Computed values

When Cu3Ga2Sc(10-10) surface (space group #194) (thickness t = 7.2 Å) is calculated with HSE06 (remark: doubtful: it includes the strain energy of another functional's geometry), the specific surface energy is 1.47 J/m2.

When BCCuY(1 0 0) surface (space group #129) (thickness t = 8.9 Å) is calculated with LDA (remark: doubtful: it includes the strain energy of another functional's geometry), the specific surface energy is 2.23 J/m2.

When P3Y2Zr(1 0 0) surface (space group #139) (thickness t = 9.7 Å) is calculated with HSEsol+SOC (remark: doubtful: it includes the strain energy of another functional's geometry), the specific surface energy is 1.63 J/m2.

We ran r²SCAN on Ni2RhSc4(0001) surface (space group #166) (thickness t = 21.6 Å) and found that its specific surface energy is 1.04 J/m2.

When epsilon1-Cu3Ge(0 0 1) surface (thickness t = 9.0 Å) is calculated with r2SCAN+SOC (remark: doubtful: it includes the strain energy of another functional's geometry), the specific surface energy is 1.02 J/m2.

When Ca2RuZn6(0001) surface (space group #164) (thickness t = 11.6 Å) is calculated with r2SCAN+SOC, the specific surface energy is 0.86 J/m2.

We ran LDA on Ga5Mg(1 1 0) surface (space group #12) (thickness t = 11.0 Å) (remark: doubtful: it includes the strain energy of another functional's geometry) and found that its specific surface energy is 0.74 J/m2.

When CrV3W(0 0 1) surface (space group #12) (thickness t = 5.8 Å) is calculated with N12 (remark: doubtful: it includes the strain energy of another functional's geometry), the specific surface energy is 3.26 J/m2.

We ran vdW-DF2 on P3Tc2(1 0 0) surface (space group #12) (thickness t = 15.3 Å) (remark: doubtful: it includes the strain energy of another functional's geometry) and found that its specific surface energy is 0.78 J/m2.

When the (110) surface of La4CuZn (space group P4/mmm) (7.9 Å film) is calculated with HSE12 (remark: doubtful: it includes the strain energy of another functional's geometry), the specific surface energy is 0.74 J/m2.

We ran SG4 on AgCuOTe(1 0 0) surface (space group #129) (thickness t = 7.5 Å) (remark: doubtful: this method may have relaxed the cell to another structure than the given one) and found that its specific surface energy is 0.22 J/m2.

We ran HSE06 on the (100) surface of Sc5AsTe5 (space group C2/m) (12.0 Å film) (remark: doubtful: it includes the strain energy of another functional's geometry) and found that its specific surface energy is 0.98 J/m2.

When Ni3Sr2(1 0 0) surface (space group #71) (thickness t = 4.2 Å) is calculated with LDA (remark: doubtful: it includes the strain energy of another functional's geometry), the specific surface energy is 1.09 J/m2.

When NiZn3Zr4(1 1 0) surface (space group #123) (thickness t = 6.9 Å) is calculated with SevenNet-0 (machine-learned potential), the specific surface energy is 1.46 J/m2.

We ran PBEsol on Ag4Ba3Sn2(0 1 0) surface (space group #12) (thickness t = 4.8 Å) and found that its specific surface energy is 0.63 J/m2.

We ran r²SCAN on the (001) surface of RuRh2 (space group I4/mmm) (17.0 Å film) and found that its specific surface energy is 2.53 J/m2.